First-principles data

* wurtzite GaSb (space group P63mc), (10-10) surface, 3.7 Å film: PBE+D3(BJ) (remark: doubtful: it includes the strain energy of another functional's geometry) E_surf 0.53 J/m2
* cubic double perovskite Sr₂AlTaO₆, neutral Sr vacancy, 40-atom supercell, referenced to the pure elements: PBEsol ΔEf 8.60 eV
* NbSSe (space group P-6m2): PBE+D3(BJ) (remark: doubtful) density of states N(E) averaged over approximately EF ± 0.4 eV 0.686 states/eV per atom
* trigonal CoNi₂Si₆ (cobalt nickel silicide) (space group P3̄m1): LDA density of states N(E) averaged over approximately EF ± 0.2 eV 0.210 states/eV per atom
* orthorhombic TaNb₃S₈ (tantalum niobium sulfide) (space group Cmmm), (100) surface plane, film 4.2 angstroms in thickness: PBEsol mean NN distance 2.379 Å, height difference between the highest and lowest nuclei in the film 3.439 Å, shortest interatomic distance d_min 2.375 Å
* TiSn2SSe5 (space group Cm): PBE+D3(BJ) density of states N(E) averaged over approximately EF ± 0.2 eV 0.284 states/eV per atom
* Cd2SSe (space group R3m), (11-20) surface, 4.3 Å film: LDA theoretical electronic band gap 1.85 eV
* rhombohedral CdSnO₃ (cadmium tin oxide) (space group R32), Bi on the Sn site, site fraction 1/6: HSE06 (remark: doubtful: the moment doesn't fit the electron count, so bands are partly filled on this k-mesh) net spin magnetisation per cell 0.778 μ_B, largest local magnetic moment (spin contribution) 0.139 μ_B
* B3 TiC, N on the C site, 25% N doping: HSE06 theoretical maximum bandgap in the neighbourhood of the Fermi energy 0.817 eV, theoretical HOMO-LUMO energy gap ΔEHL 0.000 eV
* monoclinic In₄TeSeS₂ (space group Cm), isolated sheet, layer number N = 1: PBE+D3(BJ) (remark: doubtful) electron affinity 4.44 eV
* monoclinic GaAl₅ intermetallic (space group C2/m), (100) surface plane, film 6.0 angstroms in thickness: PBEsol mean NN distance 2.798 Å, height difference between the highest and lowest nuclei in the film 4.205 Å, shortest interatomic distance d_min 2.794 Å
* trigonal SnPtS₂Se₂ (space group P3m1), neutral Sn-on-S antisite (next to 3 Sn), simulation box of 24 atoms: rev-vdW-DF2 average outward relaxation of the first-neighbor shell around the defect 0.054 Å, maximum displacement of a host atom from its unrelaxed position 0.117 Å